Simulation summary

| crystal | symmetry | case | method | remark | result |
|---|---|---|---|---|---|
| BaCaAuBi | F-43m | - | r²SCAN and r²SCAN+rVV10 | - | high-frequency dielectric constant 22.3; ionic permittivity 14.0; refraction index 4.72; optical birefringence 0.000; normal-incidence reflectivity from ε_∞ 0.423; α_el 26.2 Å³ per formula unit |
| La3Ga4Cl | I4/mcm | p-type conduction | r²SCAN+SOC | The undoped crystal's own electrons and holes change the coefficient by 10 μV/K or more up to 10²¹ per cm³ at 300 K, up to 10²¹ at 600 K and up to 10²¹ at 900 K, and the second set's often at heavier doping and lower temperature too. Those values, of which some even have their sign reversed, hang on the overlap, and on giving electrons and holes the same relaxation time. r2SCAN can close a real gap. HSE06 gives these bands no gap | maximum power factor per unit relaxation time (PF/τ) at 900 K 0.10 ×10¹⁰ W/(m K² s) |